DFT results

Tl₂Si₂O₅ (Fm3̄, cubic); DFT-HSE06; theoretical band gap 3.91 eV
delafossite CuInO2 (R-3m); DD-r2SCANH with spin-orbit coupling; theoretical band gap 2.23 eV
MgTa₂O₄ (Pbcn, orthorhombic); DFT-HSE06; theoretical band gap 2.41 eV
In6IrO12 (R-3); DFT-r2SCAN; theoretical band gap 0.85 eV